An In atom (with a share of the trapped electrons; neighbours O at 2.17, 2.17, 2.18 and 2.48 Å; nearest metal Zn at 2.59 Å; 2.36 Å from the defect) at an O vacancy holding one H (charge -1; as H on metal; the missing O was bonded to 2 In and 2 Zn; nearest metals Zn at 2.0 Å, In at 2.0 Å, Zn at 2.2 Å, In at 2.4 Å and Zn at 3.1 Å) in amorphous In-Ga-Zn-O (In:Ga:Zn = 5:1:6) was studied in LAK ΔSCF on r2SCAN geometries (remark: not checked against measurements; a learned potential made the glass; it may ionize in a larger cell; metals trap two of the electrons, and in HSE06 such forms are almost never as stable as charge +1; without the cell's charged background, about 0.2 eV higher per unit of positive charge), where its In 3d XPS binding energy shift vs. the mean over In atoms in the defect-free film equals -0.60 eV. Within ωB97M-V/C-PCM//B3LYP-D4, the aqueous cleavage of the Si-O bond of Si(NH2)2(OH)-OSiH3 (a cluster model of silicon oxynitride) by H3PO4 with H3O⁺ (3 further explicit waters, etchant at 1 mol/L, its parts already together, associative path) (remark: this method missed its lab check) is found to have a Gibbs energy of the third reaction intermediate (adduct) minus the summed Gibbs energies of the individual reactants at 25 °C of -13.3 kJ mol⁻¹, a Gibbs free energy of the fourth intermediate (adduct) relative to the separated reactants at 25 °C of -78.8 kJ mol⁻¹, a Gibbs energy of the fifth transition state relative to the separated reactants (Si-O forms, 25 °C) of -53.9 kJ/mol, a free-energy difference at 25 °C (fifth intermediate, an adduct, minus separated reactants) of -78.6 kJ mol⁻¹, a Gibbs free energy of intermediate 6 (adduct) relative to the separated reactants at 25 °C of -81.0 kJ mol⁻¹ and a relative Gibbs energy of adduct IM7 at 25 °C (separated reactants = 0) of -64.3 kJ mol⁻¹. H at an interstitial site in Ta (tantalum) (P42/mnm, no. 136) (preferred site, H chemical potential from H2(g)) was studied in RPBE on rescaled r2SCAN geometries, where its dissolution energy neglecting zero-point vibrations equals -0.43 eV and its energy of solution corrected for zero-point vibrations using r2SCAN frequencies equals -0.33 eV. gaseous NiHCl (name: chlorohydridonickel) was studied in binary-encounter-Bethe (BEB) theory on Hartree-Fock orbitals with an ωB97M-V threshold (remark: not checked against measurements), where its total electron ionization cross section at 12 eV equals 0.135 Å² and its total electron ionization cross section at 15 eV equals 1.17 Å². A substitutional Tc impurity at the Si site in beta-silicon nitride (charge +1, spin 1, about Cs symmetry, nucleus: Si with 4 N at 1.72 to 1.75 Å, 3.09 Å from the atom with the most spin, mean of 2 alike) was studied in HSE06 hybrid DFT, where its net unpaired spin inside the atomic Voronoi polyhedron equals 0.011 electrons, its net s-electron spin within the atom's projector augmented-wave sphere equals 0.002 electrons, its p-orbital spin population in the atom's PAW sphere equals 0.003 electrons and its atomic d spin population ρ_d (PAW sphere) equals 0.004 electrons. one added water molecule (whole or as two hydroxyls) in amorphous In-Ga oxide (In:Ga = 3:1) was studied in r2SCAN meta-GGA (remark: a learned potential made the glass; not checked against measurements, and a related check on crystals missed), where its SD over void-adjacent sites of ΔE = E_2OH − E_mol equals 0.43 eV. the reaction Mo(CH2CHCH2)Cp(CO)2* → Mo(CH2CHCH2)(CO)2* + (Cp)* on Mo(321) precovered with 1.8 (Cp) per nm² (supercell area of 1.67 nm²) was studied in harmonic transition-state theory on rev-vdW-DF2 (remark: this method missed its lab check on clean surfaces' barriers; the barrier may be far too high, as the path may not begin at the reactant's lowest pose; a lower path, on which other bonds change too, may exist; only an estimate, as no saddle converged; may be too fast, as any rise to the separated fragments isn't counted), where its log₁₀ of the reaction probability per gas-surface collision at 300 °C, without blocking by the layer equals -1.7. GaSb (gallium antimonide) (F-43m, no. 216) (compressed along the [110] axis, cell otherwise free to relax) was studied in r2SCAN meta-GGA, where its bond distance r_Ga–Sb (bond stretched most by the load, compressive strain 0%) equals 2.657 Å, its bond distance r_Ga–Sb (bond stretched most by the load, compressive strain 0.8%) equals 2.656 Å, its bond distance r_Ga–Sb (bond stretched most by the load, compressive strain 2%) equals 2.655 Å, its bond distance r_Ga–Sb (bond stretched most by the load, compressive strain 4%) equals 2.652 Å, its bond distance r_Ga–Sb (bond stretched most by the load, compressive strain 6%) equals 2.649 Å and its bond distance r_Ga–Sb (bond stretched most by the load, compressive strain 8%) equals 2.646 Å.